Computed values

With DFT (LDA), we obtain for a W dopant on a Hf site (site 3 of 3) in Hf<sub>6</sub>VCN<sub>6</sub> [I4/mmm] (16.7% W doping) a density of states within about 0.4 eV of the Fermi level of 0.435 states/eV per atom.
With hybrid DFT (HSE06), we obtain for the (010) surface of Ag2PdO2 [Immm] (4.5 Å film) a theoretical band gap of 0.43 eV.
With hybrid DFT (HSE06), we obtain for Be2CuGaSe4 [I-42m] (remark: doubtful) a mean electron effective mass of 0.40 electron masses.
Calculations on Si<sub>2</sub>Sb<sub>2</sub>Te<sub>3</sub>S<sub>3</sub> [P1] with r2SCAN+D3(BJ) (remark: doubtful) yield a mean electron effective mass of 0.37 electron masses.